{"formula": "interstitial gallium near the interface between amorphous SiO2 and amorphous InGaZnO4 in model 2", "case": "0.9 Å into amorphous InGaZnO4 from interface 2, bonded to 5 O at charge +3 and to 3 O + 1 Si at charge +1", "xc": "HSE06", "remark": "one site in one model; one charge is only metastable; not converged with the cell's size; an unsure charge correction; its depth differs with its charge; this method missed its lab check", "thermodynamic transition level ε(+3/+2) relative to the valence band maximum of amorphous InGaZnO4 [eV]": 4.79, "trap depth below the conduction band of amorphous InGaZnO4, +3/+2 transition [eV]": -2.16, "thermodynamic transition level ε(+3/+2) relative to the valence band maximum of amorphous SiO2 [eV]": 5.52, "trap depth below the conduction band of amorphous SiO2, +3/+2 transition [eV]": 1.95}
{"formula": "an O vacancy with added 2 F near the interface of amorphous HfO2 on amorphous InGaZnO4", "case": "2.0 Å into the amorphous InGaZnO4 from interface 2", "xc": "r2SCAN", "remark": "one site in one model; a metastable level in HSE06; the glass itself may hold the carrier; the defect moves or rebonds away from this site; involves a charge at which the stack's own anions bond to each other; the same calculation in HSE06 missed its lab check", "thermodynamic transition level ε(+2/+1) relative to the valence band maximum of amorphous InGaZnO4 [eV]": 0.90}
{"formula": "an O vacancy with added NH near the interface of amorphous Al2O3 on amorphous InGaZnO4", "case": "6.4 Å into the amorphous InGaZnO4 from interface 1", "xc": "TASK", "remark": "one site in one model; a metastable level in HSE06; the passivant doesn't stay bonded at the defect; includes a wider rearrangement of the stack; an unsure charge correction; its depth differs with its charge; the same calculation in HSE06 missed its lab check", "thermodynamic transition level ε(+3/+2) relative to the valence band maximum of amorphous InGaZnO4 [eV]": 1.46}